Computed values

At the MS-PBEl level, InBiS in C2/m shows a calculated smallest direct gap of 0.757 eV.
At the HSE06 level, cubic PdNa<sub>2</sub>H<sub>6</sub>(111) in #225 (16.7 Å thick film) shows a calculated smallest direct gap of 4.172 eV.